ordered Mg0.5Cd0.5O (Pmmn) was studied in DFT (r2SCAN), where its elastic constant (C44) equals 83.4 GPa, its elastic constant (C55) equals 64.7 GPa and its elastic constant (C66) equals 87.0 GPa.
Within r²SCAN shifted to the HSE06 gap, RbPm(SeO4)2 (P-3) is found to have a refractive index at 589 nm (across c) of 1.62 and a refractive index at 589 nm (along c) of 1.66.
ZnSnF6 (zinc hexafluorostannate) (R-3) was studied in DFT (r2SCAN), where its gap slope with pressure equals 24.1 meV/GPa, its calculated gap slope with log volume equals -0.53 eV, its calculated least direct gap slope with log volume equals -0.53 eV and its hydrostatic bulk modulus equals 21.9 GPa.
Within r²SCAN+U, PbCo2(AsO4)2 (R-3) is found to have a distance to the next valence band of its spin of 0.00 eV.
Within r²SCAN+rVV10, the 119Sn Mössbauer spectrum of ordered SnSe0.5S0.5 (Pmn2_1) is found to have a mean isomer shift against CaSnO3 or SnO2 of 3.28 mm/s.
Within DFT (r2SCAN), CrB-type yttrium monosilicide (Cmcm) is found to have an interband ε2 (0.5 eV) of 11, an interband ε2 (0.75 eV) of 23, an interband ε2 (1 eV) of 18, an interband ε2 (1.25 eV) of 13, an interband ε2 (1.5 eV) of 12 and an interband ε2 (2 eV) of 15.
Within hybrid DFT (HSE06), C14H18N4O12Zn (P-1) is found to have a calculated least direct gap of 3.94 eV and a calculated band gap with spin-orbit coupling of 3.83 eV.
Within DFT (r2SCAN), K2SrNp2O7 (I4/mmm) is found to have a formation energy of -2.96 eV/atom.
LiSrPdP2 (I-4m2) was studied in DFT (r2SCAN), where its field gradient's asymmetry (P) equals 0.85.
Within DFT (r2SCAN), Pd6SiAs2 (P-62m) is found to have a plasma frequency of 4.14 eV, a rms Fermi velocity of 4.50 ×10⁵ m/s, a resistivity times mean free path of 15.7 ×10⁻¹⁶ Ω m², a lowest plasma frequency of 3.80 eV, a highest plasma frequency of 4.30 eV and a resistivity times mean free path along best axis of 14.7 ×10⁻¹⁶ Ω m².
Within r²SCAN+rVV10, Ga2GeBi (I-42d) is found to have a mean Bader charge (Ga) of 0.26 e, a mean Bader charge (Ge) of -0.32 e and a mean Bader charge (Bi) of -0.20 e.
Within HSE06 + SOC, Bi4Te3Se3 (R3m) is found to have an electron mass in the lightest direction of 0.21 m_e, an electron mass in the heaviest direction of 2.2 m_e, an electron density of states mass of 0.44 m_e, an effective density of conduction states at 300 K of 7.4e+18 per cm³, a hole mass of 0.40 m_e and a hole mass in the lightest direction of 0.30 m_e.
Within r²SCAN+rVV10, C17H13ClFNO3 (P-1) is found to have an electrons per atom (filled shells, N 2p) of 3.5, a band centre from the valence band top (filled shells, N 2p) of -6.38 eV, an electrons per atom (filled shells, Cl 3p) of 5.1, a band centre from the valence band top (filled shells, Cl 3p) of -3.44 eV, an electrons per atom (filled shells, F 2p) of 5.2 and a band centre from the valence band top (filled shells, F 2p) of -6.18 eV.
Within DFT (r2SCAN), the scandium carbide Sc3C2 (R-3c) is found to have a mean interband ε2 from 800 to 2500 nm of 9.6.
Within DFT (r2SCAN), the iron rhodium silicide FeRhSi (P4/nmm) (remark: metallic, and in good metals electrons carry most of the heat) is found to have a bulk over shear modulus of 2.88, a longitudinal sound speed of 6.17 km/s, a transverse sound speed of 3.01 km/s, a mean sound speed of 3.38 km/s, a Debye temperature of 431 K and a minimum lattice thermal conductivity of 1.2 W/(m K).
Within DFT (r2SCAN), MoAl5 intermetallic (R-3c) is found to have a plasma frequency of 3.92 eV, a rms Fermi velocity of 6.07 ×10⁵ m/s, a resistivity times mean free path of 21.6 ×10⁻¹⁶ Ω m², a lowest plasma frequency of 3.83 eV, a highest plasma frequency of 4.11 eV and a resistivity times mean free path along best axis of 19.9 ×10⁻¹⁶ Ω m².
Al2Si2O7 (C2/c) was studied in DFT (r2SCAN), where its elastic constant (C46) equals -1.4 GPa.
Within DFT (r2SCAN), the manganese cobalt germanide MnCo4Ge6 (I-42m) is found to have a bulk modulus of 146 GPa.
Within r²SCAN+U, the zinc nickel oxide ZnNiO2 (R-3m) is found to have a mean Bader basin volume (Zn) of 8.3 Å³, a mean Bader basin volume (Ni) of 8.5 Å³ and a mean Bader basin volume (O) of 10.5 Å³.
Within DFT (r2SCAN), Sr3MgAl intermetallic (Cmcm) is found to have an interband ε2 (0.5 eV) of 82, an interband ε2 (0.75 eV) of 41, an interband ε2 (1 eV) of 24, an interband ε2 (1.25 eV) of 20, an interband ε2 (1.5 eV) of 16 and an interband ε2 (2 eV) of 7.5.
Within hybrid DFT (HSE06), the barium bismuth manganese sulfide Ba2BiMnS5 (Cmc2_1) is found to have a calculated least direct gap of 0.79 eV and a calculated band gap with spin-orbit coupling of 0.62 eV.
BiVO(PO4) (P-1) was studied in r²SCAN+U, where its electron mass (at 13° from [1−10]) equals 1.3 m_e, its electron mass (at 22° from [110]) equals 1.6 m_e and its electron mass (at 16° from c) equals 2.5 m_e.
Within DFT (r2SCAN), Nb3PdCu intermetallic (I4mm) is found to have a states at the Fermi level of 0.62 per eV per atom.
Within r²SCAN + SOC, Mn6CoNi intermetallic (P4/mmm) is found to have an orbital moments (spins along [110], Co) of 0.045 μB, an orbital moments (spins along [110], Ni) of 0.024 μB, an orbital moments (spins along [1 −1 0], Co) of 0.039 μB and an orbital moments (spins along [1 −1 0], Ni) of 0.011 μB.